* mixed H/Cl-terminated Si(100)-(2×1) made by exchanging 6.8 H per nm² for Cl on dimers fully capped with one H per dimer atom, one impact of a neutral 25 eV Ar atom, normal incidence, b(Cl) = 1.95 Å and b(Si) = 1.23 Å, with Cl 1.9 Å above and Si 2.5 Å below the top, T_s = 0 K, taken at maximum projectile force: r2SCAN (remark: not checked against measurements; one trajectory, not a mean) potential energy relative to the slab at rest and the projectile at infinity 14.06 eV
* SiCH3 adsorbed on Si/Ti-terminated C54-TiSi2(131) (axes a < b < c): rev-vdW-DF2 Bader net charge Q_ads -0.23 e, work function change upon adsorption at one adsorbate per 1.11 nm² -0.23 eV, highest harmonic vibrational frequency of the adsorbate 3026 cm⁻¹
* a-In-Ga-O (cation ratio In:Ga = 1:2), O atom (bonded to 3 Ga; 3.99 Å from the defect) at interstitial H (charge +1; as a hydroxyl; nearest metals Ga at 2.4 Å, In at 2.6 Å, In at 2.7 Å, In at 3.0 Å and Ga at 3.1 Å): r2SCAN (remark: not checked against measurements; a learned potential made the glass; without the cell's charged background, about 0.2 eV higher per unit of positive charge; with the core hole its sign may differ) initial-state O 1s core-level shift (CLS) from the mean O binding energy in the defect-free film 0.68 eV, initial-state ΔBE(O 1s) vs. the same atom without the defect 0.11 eV
* gas-phase reaction MoH2Cp2 + HOSiH2OSiH2OH → MoH(OSiH2OSiH2OH)Cp2 + H2, path: direct proton transfer from the second OH; second reactant: a molecular model of a pair of neighbouring silanols; surface modeled: silica: ωB97M-V//ωB97X-D3(BJ) Eckart tunneling correction factor for the highest transition state at 100 °C 1.3, Eckart tunneling correction factor for the highest transition state at 200 °C 1.2, Eckart tunneling correction factor for the highest transition state at 300 °C 1.1, Eckart tunneling correction factor for the highest transition state at 400 °C 1.1